r2SCAN meta-GGA predicts that the (310) surface of Mo3Zn2N (P4132) has a WF of 4.46 eV. r2SCAN+rVV10 gives a neutral S vacancy in La5Te5S2 (C2/m) a net magnetic moment of the vacancy supercell relative to the pristine supercell of 0.00 μ_B. r2SCAN+rVV10 gives the (111) surface of SnBa2 (Pnma) an E_surf of 0.58 J m-2. py-sc-fermi, on r2SCAN's energies with HSE06's band edges predicts that CaSrGe (Pnma) has a log₁₀(n_e/cm⁻³) at 300 K of 20.0, an E_CBM − E_F (T = 300 K) of -0.18 eV and a log10 of the dissolved n-type dopant concentration (atoms/cm³) of 20.0.